| crystal | space group | case | method | result |
|---|---|---|---|---|
| CrF₂ | P2₁/c | - | r2SCAN | magnetic moment 1.33 μB per atom |
| Ba6IrO2 | C2/c | - | r²SCAN+rVV10 | density 4.54 g/cm³; energy above competing phases 83 meV/atom; cohesive energy 4.24 eV/atom; states at Fermi level 0.46 per eV per atom |
| WTeSe | P6₃mc | carriers: holes | a model fitted to full electron-phonon transport (PBEsol, on bands fitted to HSE06's, with spin-orbit coupling) | best power factor with holes, as a mean over directions, by a model fitted to full matrix elements 29 μW/(cm K²) |
| IrOs2Te6 | Pbca | - | r2SCAN | bulk modulus 132 GPa |
| Mg2GeO4 | Fd-3m | - | Slack's formula on r²SCAN's elastic constants | lattice thermal conductivity at 300 K by Slack's formula 21.4 W/(m K) |
| Sn₂₄In₅Sb₅ | F4̄3m | - | r2SCAN | magnetic moment 0.00 μB per atom |
| Ni₆CoFe | Fm3̄m | - | r2SCAN | formation energy -0.06 eV per atom |
| Al₂TeSe₄ | I4/m | - | r²SCAN+rVV10 | magnetic moment 0.00 μB per atom |